Calculated properties

formula & space group & functional & result \\
\hline
RbNi(SO$_{3}$)$_{2}$ & #148 & HSE & calculated gap of one spin 4.43 eV \\
FeNi$_{2}$Al$_{3}$ & #123 & r²SCAN & mean Bader basin volume (Fe) 18.5 Å³; mean Bader basin volume (Ni) 17.5 Å³; mean Bader basin volume (Al) 5.8 Å³ \\
Li$_{2}$CdCoF$_{6}$ & #146 & r²SCAN+U shifted to the HSE06 gap & refractive index at long wavelengths 1.51; electronic permittivity 2.29; refractive index at 589 nm 1.52; birefringence at long wavelengths 0.012; birefringence at 589 nm 0.012; Abbe number 68 \\
Cu$_{3}$InTiSe$_{4}$ & #11 & r²SCAN & formation energy -0.57 eV per atom \\